Calculated properties

| Formula | Space group | System | Theory | Remark | Result |
|---|---|---|---|---|---|
| Ir4Pt5 | I4/mmm | (110) surface, 11.7 Å film | hybrid DFT (HSE06) | - | DOS near EF (about ±0.2 eV) 1.057 states/eV per atom |
| Heusler Co2MnGa | - | Au replacing Mn, 1 in 8 | DFT (PBEsol) | - | DOS near EF (about ±0.4 eV) 0.697 states/eV per atom; spin polarization near EF 36.80 %; maximum spin magnetic moment on a single atom 2.749 μB |
| CsAlTe2 (cesium aluminum telluride) | C2/c | (100)-oriented surface, 11.1 Å film | DFT-LDA | doubtful: it includes the strain energy of another functional's geometry | surface energy σ 0.19 J m⁻² |
| AgZnGaSe3 (silver zinc gallium selenide) | Cm | (010)-oriented surface, 10.0 Å film | N12-SX | - | computed min. direct gap 2.312 eV |
| Ba2AuIn4Ge3 (barium gold indium germanide) | C222 | - | rev-vdW-DF2 | - | DOS near EF (about ±0.4 eV) 0.405 states/eV per atom |
| Co-Ag-Cu-Sn compound CoAg2CuSn4 | P2/m | neutral Co antisite on the Sn site (6-fold site), 32-atom cell | DFT-LDA | - | DOS near EF (about ±0.4 eV) 0.675 states/eV per atom; total spin moment per cell 0.000 μB; maximum spin magnetic moment on a single atom 0.000 μB |
| ScSeS | P21 | - | MACE-MPA-0 (machine-learned potential) | - | Hill-averaged shear modulus GH 27.57 GPa; Young's modulus (Voigt–Reuss–Hill average) 70.28 GPa; Poisson's ratio νH in the Hill approximation 0.275; longitudinal sound velocity vl (polycrystalline) 4.652 km/s; S-wave velocity of the polycrystalline material 2.594 km/s; elastic Debye temperature θD 311.3 K |
| ordered CuGaSe1.5Te0.5 | C2 | - | M06 | - | computed largest energy gap near the Fermi level 1.870 eV; computed energy of the lowest unoccupied state relative to the highest occupied state 1.870 eV |
| Ti-In compound Ti3In | Pm-3n | neutral In vacancy defect, 32-atom cell | DFT (PBEsol) | - | DOS near EF (about ±0.4 eV) 1.435 states/eV per atom |
| Sr2B4SnPbS12 | P-1 | - | PBEsol+D3(BJ) | doubtful | electron effective mass m* 0.80 m_e |
| Rh7Ni2 | P-31m | (0001) surface, 12.8 Å film | PBEsol+DMFT | - | largest local d moment surviving at long times in the paramagnet 0.335 μB; largest unscreened (instantaneous) d-shell local moment 1.320 μB; quasiparticle mass enhancement 1/Z 1.492 |
| face-centered cubic gold | - | substitutional Cd, 1 in 27 | SOGGA | doubtful | DOS near EF (about ±0.4 eV) 0.318 states/eV per atom |
| ordered TaW0.5Mo0.5S4 | P3m1 | Cl replacing S (site 6 of 8), 1 in 32 | HSE06+D3(BJ) | doubtful: the cells may differ in a second way, such as a distortion that only some of them made, so their differences needn't come from the stated change | DOS near EF (about ±0.4 eV) 0.250 states/eV per atom |
| AgSn2Sb3 (silver tin antimonide) | Cc | - | HISS | - | DOS near EF (about ±0.4 eV) 0.052 states/eV per atom |
| ZrNiSi2 (zirconium nickel silicide) | Cmcm | Al replacing Ni, 1 in 8 | SOGGA | - | DOS near EF (about ±0.4 eV) 0.342 states/eV per atom |
| In-Ga-Sn compound In3Ga2Sn2 | C2/m | - | DFT (PBEsol) | - | V/N 23.7 Å³ per atom |
| Cd3Zn3S4Te2 | P3m1 | - | RS-DDH | - | computed largest energy gap near the Fermi level 1.455 eV; computed energy of the lowest unoccupied state relative to the highest occupied state 1.455 eV |
| Sr-Ca compound Sr5Ca2 | C2/m | (001)-oriented surface, 9.1 Å film | hybrid DFT (HSE06) | - | computed bandgap 0.00 eV |
| AuTlBr4 (gold thallium bromide) | C2/m | 2D slab, 3 layers | DFT (r2SCAN) | - | electron affinity (EA) 5.92 eV |
| ZnNi2Se4 | I41/amd | neutral Zn interstitial, 28-atom cell | WC | doubtful: a label or description may not fit the structure that was computed | DOS near EF (about ±0.4 eV) 0.622 states/eV per atom |
| Zr4Ir4Cu4AlGa3 | P-43m | - | DFT (PBEsol) | - | V/N 15.3 Å³ per atom |
| Ag3PSe4 | Pmn2_1 | Mg replacing Ag (site 2 of 2), 1 in 12 | DFT (PBEsol) | - | lattice constant a 7.926 angstrom; length of lattice vector b 7.225 angstrom; c 6.567 angstrom; average distance from the impurity site to the 6 nearest atoms 2.952 angstrom; atomic volume change ΔΩ/Ω0 0.971 % |
| Ta2WTiC4 (tantalum tungsten titanium carbide) | I-4m2 | - | DFT (r2SCAN) | - | V/N 10.7 Å³ per atom |
| HfPd2Cu | I4/mmm | - | hybrid DFT (HSE06) | doubtful: it includes the strain energy of another functional's geometry | E_f -0.75 eV/atom |